First-principles data

Q: What does DFT-r2SCAN give for a (001) film of Au3In (about 10 Å thick) (remark: doubtful)?
A: The vacuum work function is 4.9 eV.

Q: What does r²SCAN+rVV10 give for the (010) face of NaMn3O6 (C2/m, #12) (12.6 Å thick) (remark: doubtful: it includes the strain energy of another functional's geometry)?
A: The surface energy γ is 1.1 J m-2.